* triclinic Ni2Co3O8 (P-1): r2SCAN+U electric field gradient (EFG) V_zz at nickel nuclei 2.38 ×10²¹ V/m², η of the EFG at Ni 0.44, Ni quadrupolar coupling constant C_Q (absolute value) 9.31 MHz, highest NQR transition frequency for Ni 4.80 MHz
* monoclinic Ba6PdN2 (C2/m): r2SCAN+rVV10 electric field gradient (EFG) V_zz at nitrogen nuclei 1.11 ×10²¹ V/m², η of the EFG at N 0.48, N quadrupolar coupling constant C_Q (absolute value) 0.547 MHz, highest NQR transition frequency for N 0.476 MHz